First-principles data

compound; space group; system; method; work function [eV]
PdIrLa₂(110) slab; Fm-3m; 10.1 Å thick film; r²SCAN+SOC; 2.67
ordered PbS₀.₄Se₀.₆(001) slab; Immm; 10.6 Å thick film; PBEsol; 4.24